crystal, symmetry, system, theory, remark, result
VIr8, -, "slab model of the (110) surface, approximately 11 Å thick, {100} in cubic notation, with cobalt replacing the outermost iridium", r²SCAN, doubtful, density of states within about 0.2 eV of the Fermi level 0.774 states/eV per atom; spin polarisation near the Fermi level -6.42 %; largest spin moment on one atom 2.105 μB
Ba2CaFeO6, Fm-3m, "neutral O vacancy, 30-atom cell", HSE06, -, net spin moment of the cell 10 μB; largest spin moment on one atom 2.724 μB
SbPbF7, "P-1, triclinic", "substitutional indium on the lead site (InPb), 1 out of 4", r²SCAN, -, calculated widest gap near the Fermi level 2.526 eV; calculated gap between filled and empty levels 1.276 eV
Ba4SnP, P4/mmm, "(101) surface, 18.2 Å film", r²SCAN+SOC, -, calculated band gap 0.00 eV
ordered In0.25Al0.75Sb, "Cm, monoclinic", -, PBEsol, -, calculated band gap 0.55 eV
Ta3WCo8, "P3m1, trigonal", "neutral missing tantalum atom (VTa) (next to 12 Co and 4 Ta), 36-site supercell, all Δμ = 0 relative to the elemental phases", HSE06, doubtful: it includes the strain energy of another functional's geometry, formation energy -11.96 eV
Ti2CuAl4, R3m, -, PBEsol, -, lowest optical phonon at the zone centre (negative if imaginary) 41.29 cm⁻¹
CaPt3B, "P-6m2, hexagonal", "substitutional nitrogen on the boron site (NB), 1 out of 6", LDA, doubtful: it includes the strain energy of another functional's geometry, substitution energy 4.02 eV
ordered Si0.875Ge0.125, "Cm, monoclinic", -, RPA@r²SCAN, -, formation energy 0.01 eV per atom
MgYAuAg, "F-43m, cubic", -, PBEsol, -, formation energy -0.57 eV per atom
BSe, -, nanosheet, r²SCAN, -, electron affinity 2.89 eV
SrNi4Cu8, "C2/m, monoclinic", -, r²SCAN, -, density of states within about 0.4 eV of the Fermi level 0.576 states/eV per atom
RuIrCo, "I4mm, tetragonal", "substitutional gold on the ruthenium site (AuRu), 1 out of 9", r²SCAN, -, substitution energy 0.80 eV
RhNiSi2, P4mm, "Ge substituting for Si (next to 4 Ni, 2 Rh and 4 Si), 1 in 16", MACE-MPA-0 (machine-learned potential), -, substitution energy 0.67 eV
Ca3NiMnO6, R-3c, -, mBJ, not the ground state, magnetic moment 0.45 μB per atom
V4InAlC2(11-20) surface, "P-6m2, hexagonal", 4.4 Å thick film, r²SCAN+D3(BJ)-ATM, -, density of states within about 0.2 eV of the Fermi level 0.406 states/eV per atom
Ni5GeAs2(0 0 1) surface, "Immm, orthorhombic", 5.6 Å thick film, HISS, -, work function 5.71 eV
Ti2Nb2Mo2CoCu, "P-4m2, tetragonal", -, HISS, -, calculated band gap 0.00 eV
ordered Sn0.75Ge0.25Se, "Pm, monoclinic", -, HSE06, -, calculated widest gap near the Fermi level 0.963 eV; calculated gap between filled and empty levels 0.963 eV
ZrNbV2Ge2, P4mm, "Hf substituting for Nb, 1 in 4", r²SCAN, -, density of states within about 0.4 eV of the Fermi level 0.458 states/eV per atom
YNbSi, I4/mmm, "(100) surface, 3.9 Å film", PBEsol, -, surface energy 1.90 J/m²
Ni3Ga2Al, P4/mmm, "(110) surface, 4.0 Å film", r²SCAN, -, mean distance to the nearest neighbour 2.462 Å; distance between the film's outermost nuclei 2.350 Å; shortest distance between two atoms 2.436 Å
LaFe, R-3m, "(11-20) surface, 5.9 Å film", r²SCAN, -, magnetic moment 0.89 μB per atom
Sc2N(0 0 1) surface, "I4_1/amd, tetragonal", 4.7 Å thick film, PBEsol, -, work function 2.81 eV